First-principles data

* MoTaSr2O6 [I4/m, no. 87]: r2SCAN largest atomic moment 1.48 μB, magnetisation 0.00 T, lead of parallel spins over the best other order -114.6 meV per magnetic atom